| Compound | Theory | Shortest Ru–Al bond length between adsorbate and surface [Å] | Shortest adsorbate-surface Ru-Ru bond length [Å] | Ru–H bond length in the adsorbate [Å] |
|---|---|---|---|---|
| RuH adsorbed on Al-terminated RuAl(100) | rev-vdW-DF2 | 2.46 | 2.96 | 1.64 |